According to r²SCAN, hexagonal technetium trioxide (P6/mmm) (remark: the magnetic order is undecided) has a total magnetic moment per atom of 0.09 μB per atom.

According to r²SCAN, the (02-21) surface of Mn3Pd (R-3m) has a surface formation energy of 1.64 J/m2.

According to r²SCAN, SrCa3Ti3VN8 (P21/m) has a heat of formation of -1.54 eV atom⁻¹.

At the r²SCAN+U level, monoclinic IrVO3 (Pm) (remark: the magnetic order is undecided) shows a total magnetic moment per atom of 0.21 μB per atom.

At the r²SCAN level, trigonal Rh3Be2As (P-3m1) shows a modulus of rigidity of 78 GPa and a modulus of elasticity in tension of 207 GPa.

According to r²SCAN, rhombohedral YFeInGaN4 (R3m) has a heat of formation of -0.55 eV atom⁻¹.

According to r²SCAN, monoclinic FeCuC (P21/m) has a ρ of 6.57 g cm⁻³, a signed distance to the hull of all other phases (positive above) of 47 meV atom⁻¹, an E_coh of 5.34 eV atom⁻¹ and a total DOS at the Fermi energy of 0.37 per eV per atom.

At the r²SCAN level, tetragonal CaFeIn (I4/mmm) shows a total magnetic moment per atom of 0.90 μB per atom.